DD-r2SCAN run on 4H-silicon carbide (P63mc, no. 186), silicon-oxygen pair (Si(C)–O(i)), quasi-cubic (k) C site, total magnetic moment 0 μB for q = +2 and 1 μB for q = +1, metastable configuration for q = +2 (remark: one charge is never the lowest (negative U); such barriers missed their lab check, and real ones can be far lower) finished: classical thermal barrier for hole capture from the 1D configuration-coordinate model, starting charge state +1 = 0.02 eV, activation barrier for capture of a hole at charge +1, Marcus model = 0.01 eV
HISS run on beta-gallium oxide (C2/m, no. 12), potassium substitutional on gallium (K(Ga)), Ga site surrounded by 4 O atoms averaging 1.84 Å away, m_tot(q = +2) = 4 μB, m_tot(q = +1) = 3 μB, q = +1 not in its ground-state configuration (remark: the same atoms are lower as another defect; the spin is unsure; the host also self-traps holes; such barriers missed their lab check, and real ones can be far lower) finished: classical thermal barrier for hole capture from the 1D configuration-coordinate model, starting charge state +1 = 0.04 eV, activation barrier for capture of a hole at charge +1, Marcus model = 0.04 eV
r2SCAN meta-GGA run on HfO2 (Pca21), Sr on Hf's site, net spin 1 μB at charge -1 and 0 μB at charge -2 (remark: one charge is never the lowest (negative U); from an extrapolated curve; such barriers missed their lab check, and real ones can be far lower) finished: classical thermal barrier for hole capture from the 1D configuration-coordinate model, starting charge state -2 = 0.07 eV, activation barrier for capture of a hole at charge -2, Marcus model = 0.11 eV
DD-r2SCAN run on rutile TiO2 (P42/mnm), Cu on Ti's site, net spin 4 μB at charge +1 and 3 μB at charge 0 (remark: the same atoms are lower as another defect; depends on the cell's size; from an extrapolated curve; such barriers missed their lab check, and real ones can be far lower) finished: classical barrier for electron capture at charge state +1 (configuration-coordinate diagram) = 0.98 eV, electron capture barrier from Marcus theory (initial charge state +1) = 0.74 eV
HISS run on α-Al2O3 (R-3c), N on O's site next to a vacancy of O, net spin 1 μB at charge 0 and 0 μB at charge -1 (remark: such barriers missed their lab check, and real ones can be far lower) finished: classical barrier for electron capture at charge state 0 (configuration-coordinate diagram) = 1.05 eV, electron capture barrier from Marcus theory (initial charge state 0) = 0.77 eV, activation barrier for capture of a hole at charge -1, Marcus model = 1.98 eV
HSE06 hybrid DFT run on diamond cubic silicon (Fd-3m, no. 227), sulfur-tellurium pair (S(Si)–Te(Si)), total magnetization (μB): 1 for q = +1, 0 for q = 0 (remark: depends on the cell's size; from an extrapolated curve; such barriers missed their lab check, and real ones can be far lower) finished: classical barrier for electron capture at charge state +1 (configuration-coordinate diagram) = 0.16 eV
HISS run on β-silicon nitride, aluminum-silicon pair (Al(Si)–Si(N)), N sublattice position coordinated by 3 Si atoms, mean separation 1.73 Å, total spin magnetization 1 μB (charge state +1), 0 μB (charge state 0) (remark: one charge is never the lowest (negative U); the pair isn't bound at some charges; such barriers missed their lab check, and real ones can be far lower) finished: classical thermal barrier for hole capture from the 1D configuration-coordinate model, starting charge state 0 = 0.58 eV, activation barrier for capture of a hole at charge 0, Marcus model = 0.32 eV
DD-r2SCAN run on monoclinic zirconia (P21/c, no. 14), palladium substitutional on zirconium (Pd(Zr)), M_tot = 2 μ_B at q = +2, M_tot = 1 μ_B at q = +1, metastable state at q = +1 (remark: the same atoms are lower as another defect; the host also self-traps holes; such barriers missed their lab check, and real ones can be far lower) finished: classical thermal barrier for hole capture from the 1D configuration-coordinate model, starting charge state +1 = 0.01 eV, activation barrier for capture of a hole at charge +1, Marcus model = 0.01 eV